DFT results

- iron(III) niobate (FeNbO₄) (Pnc2): r²SCAN crystallographic density Dx 5.41 g/cm3, energy relative to competing phases 10 meV/atom, cohesive energy per atom 6.12 eV/atom
- rubidium manganese trichloride (RbMnCl₃) (Imma): r²SCAN+U crystallographic density Dx 2.43 g/cm3, energy relative to competing phases 47 meV/atom; vs experiment: RbMnCl3 (hexagonal, P63/mmc): density = 3.11 g/cm³ (single crystal)
- Pb₂MnReO₆ (R3m): r²SCAN+rVV10 crystallographic density Dx 9.58 g/cm3, energy relative to competing phases 36 meV/atom, cohesive energy per atom 5.11 eV/atom, N(EF) 0.35 per eV per atom
- Ta₃PdSe (P4/nmm): GGA-PBE crystallographic density Dx 12.66 g/cm3, energy relative to competing phases 4 meV/atom, cohesive energy per atom 6.56 eV/atom, N(EF) 0.58 per eV per atom
- O3-sodium cobalt oxide: r²SCAN+rVV10 crystallographic density Dx 5.15 g/cm3, energy relative to competing phases -59 meV/atom, cohesive energy per atom 4.59 eV/atom
- K2Cu8S7 (I-4m2): r²SCAN crystallographic density Dx 4.44 g/cm3, cohesive energy per atom 3.67 eV/atom, N(EF) 0.619 per eV per atom
- NdMg₅PdPt₂ (Amm2): r²SCAN crystallographic density Dx 7.09 g/cm3, N(EF) 0.447 per eV per atom
- LiBi₂FeS₅ (P2/m): r²SCAN crystallographic density Dx 4.87 g/cm3, energy relative to competing phases 43 meV/atom, cohesive energy per atom 3.46 eV/atom